Simulation summary

Formula & Space group & Method & Remark & Energy of mixing from GaAs and AlAs in the P63mc structure [meV/atom] \\
\hline
Al$_{3}$GaAs$_{4}$ & Cm & SCAN & doubtful: it includes the strain energy of another functional's geometry & 2.484 \\
Al$_{2}$GaAs$_{3}$ & Cmc2$_{1}$ & PBE+D3(BJ) & doubtful: it includes the strain energy of another functional's geometry & 2.952 \\
AlGaAs$_{2}$ & Cm & LDA & - & 2.909 \\